Within GGA-PBEsol, SnAu2Sr (R-3m) is found to have a formation enthalpy of -0.55 eV/atom.
PdCaO3 (C2/m) was studied in LDA (remark: doubtful: it includes the strain energy of another functional's geometry), where its formation enthalpy equals -1.69 eV/atom.
NaScTe2 (R3m) was studied in LDA (remark: doubtful: it includes the strain energy of another functional's geometry), where its formation enthalpy equals -1.10 eV/atom.
Within LDA, Ge3P4 (P-43m) is found to have a formation enthalpy of 0.02 eV/atom.
Within r2SCAN+rVV10, Cu3Pd2 (C2/m) is found to have a formation enthalpy of -0.11 eV/atom.
CoNiAgCu (Pmm2) was studied in optB88-vdW (remark: doubtful: it includes the strain energy of another functional's geometry), where its formation enthalpy equals 0.27 eV/atom.
Within LDA, Ga5InSe5S (Cm) (remark: doubtful: it includes the strain energy of another functional's geometry) is found to have a formation enthalpy of -0.56 eV/atom.
ordered PbGe0.75Sn0.25 (P3m1) was studied in r²SCAN, where its formation enthalpy equals 0.25 eV/atom.